- thermal ALD cycle TiF4 → purge → Si2Cl6 → purge → H2 → purge for Ti5Si3 on the Si/Ti-terminated (0001) surface of Ti5Si3, doses: 10 Pa for 2 s then 100 Pa for 10 s then 100 Pa for 10 s, with 5 s purges: a mean-field microkinetic model on optB88-vdW//rev-vdW-DF2 (worse than guessing on published processes) (remark: this model missed its lab check; some by-products' volatility is assumed; no growth of Ti5Si3, with solid TiCl3 favoured; that may be false, as this functional puts deposition too far uphill) net Si atom uptake per ALD cycle at 100 °C 0.00 atoms/nm², net Ti atom uptake per ALD cycle at 100 °C 0.00 atoms/nm²
- thermal ALD of TiSi2 on Si/Ti-terminated C54-TiSi2(131) (axes a < b < c) from Ti(CH3)2Cp2, then Si2Cl6, then H2, doses: 10 Pa for 2 s then 100 Pa for 10 s then 100 Pa for 10 s, with 5 s purges: a mean-field microkinetic model on rev-vdW-DF2 (worse than guessing on published processes) (remark: this model missed its lab check; the model has no sink for the precursor's carbon, so any that stays limits growth; no growth of TiSi2, with solid TiC favoured; that may be false, as this functional puts deposition too far uphill) net Si atom uptake per ALD cycle at 200 °C 0.00 atoms/nm², net Ti atom uptake per ALD cycle at 200 °C 0.00 atoms/nm², net Si atom uptake per ALD cycle at 300 °C 0.00 atoms/nm², net Ti atom uptake per ALD cycle at 300 °C 0.021 atoms/nm²